First-principles data

Within DFT-r2SCAN, the (001) face of wilkmanite (trinickel tetraselenide) (C2/m) (film thickness 10.5 Å) is found to have a density of states within about 0.2 eV of the Fermi level of 0.663 states/eV per atom.
ordered Ta0.5Nb0.5SSe (C2/m) was studied in DFT (LDA), where its density of states within about 0.2 eV of the Fermi level equals 0.512 states/eV per atom.
an Au2AgPd(11-20) slab (P-6m2) (film thickness 7.2 Å) was studied in DFT-PBE, where its density of states within about 0.2 eV of the Fermi level equals 0.517 states/eV per atom.
a rock-salt hafnium carbide(001) slab (Fm-3m) (film thickness 11.5 Å) was studied in DFT-PBE, where its density of states within about 0.2 eV of the Fermi level equals 0.147 states/eV per atom.
Within WC, a Mn3Ir(10-10) slab (P6_3/mmc) (film thickness 4.5 Å) (remark: doubtful) is found to have a density of states within about 0.2 eV of the Fermi level of 1.474 states/eV per atom.
A (100) film of IrO2 (about 11 Å thick, with S for the outermost O) was studied in DFT-PBE, where its density of states within about 0.2 eV of the Fermi level equals 0.620 states/eV per atom.
The (110) surface of RuNi (P4/mmm) (9.2 Å film) was studied in PW91, where its density of states within about 0.2 eV of the Fermi level equals 1.593 states/eV per atom.
Within DFT-PBE, a two-dimensional structure of copper(II) selenide (CuSe) (P4/nmm) (thickness of 2 layers) is found to have a density of states within about 0.2 eV of the Fermi level of 0.718 states/eV per atom.